Calculated properties

Calculations on the Si2H6* → SiH3SiH2* + H* step on Ni/Si-terminated NiSi(111) carrying 1.9 preadsorbed N,N'-dimethylacetamidinate (Me-amd) ligands per nm² (1.54 nm² cell, Me-amd: N,N'-dimethylacetamidinate) with optB88-vdW//rev-vdW-DF2 (remark: not checked against measurements; an adsorbed state may be short-lived; the layer rearranges into a higher form than its reference, and a lower one may exist; the search may have missed a lower arrangement of the layer) yield a reaction energy (each species adsorbed separately) of -1.07 eV.
Calculations on the reaction Ti(N(CH3)2)3(Cp)* → Ti(N(CH3)2)3* + (Cp)* on Si-terminated C49-TiSi2(021) (axes a < c < b) with RPBE//rev-vdW-DF2 (remark: this method puts whole depositions too far uphill) yield a reaction energy (each species adsorbed separately) of 0.01 eV.
Calculations on the loss of one H atom from adsorbed HCOOH to the Rh(111) surface, leaving HCOO* and H*, at a PF3 precoverage of 3.0 per nm² (surface cell area 1.01 nm²) with r2SCAN+rVV10//rev-vdW-DF2 (remark: not checked against measurements; the slab's lower magnetic state isn't used) yield a reaction energy (each species adsorbed separately) of -0.76 eV.
With r2SCAN+rVV10, we obtain for the ligand transfer F* + TiCl4 → Cl* + TiFCl3, which hands Cl to a top Ga atom (originally bonded to 3 F and 2 O; already with 2 Cl in place of as many F) on β-Ga2O3(010) slab with a fluorinated surface holding 11.6 F per nm² (1.37 nm² surface cell) (remark: not checked against measurements; the ligand ends on another atom; the surface is metastable, as it has a lower form) a reaction energy (from the most strongly bound state found to the separated products) of 1.38 eV.
With optB88-vdW//rev-vdW-DF2, we obtain for the elementary step cyclo[CH(O)CHCHCH2CHCH]* + O* -> cyclo[CH(O)CHCHCHCHCH]* + OH* on the Ir(100) surface (remark: not checked against measurements) a reaction energy (each species adsorbed separately) of -0.28 eV.
With RPBE//r2SCAN+rVV10, we obtain for the ligand transfer O* + MoF6 → O-MoF5* + F*, which hands F to a top Y atom (originally bonded to 5 O) on clean Y2O3(111) surface of the bixbyite phase (1.94 nm² surface cell) (remark: not checked against measurements; its electronic state is in doubt) a reaction energy (from the separated reactants to the product) of -1.84 eV.
With ωB97M-V//r2SCAN+rVV10, we obtain for the etch step *HfBr2 + HBr(g) → *HfBr2-Br + H (on 1 O), where Br is shared with Hf (HBr splitting its H-Br bond; once the site has reacted with 2 HBr) on bare monoclinic HfO2(001) (1.06 nm² cell) (remark: not checked against measurements; other bonds change too; the product isn't quite the equation's; the surface is metastable, as it has a lower form) a reaction energy (from the separated reactants to the product) of -1.49 eV.
Calculations on the elementary step Ru(CH3C(CH2)CH3)Cl(CO)3* → RuCl(CO)3* + CH3C(CH2)CH3* over Al–Ru-terminated RuAl(110) with rev-vdW-DF2 (remark: this method puts whole depositions too far uphill; a ligand is bound by another atom than usual) yield a reaction energy (each species adsorbed separately) of -0.26 eV.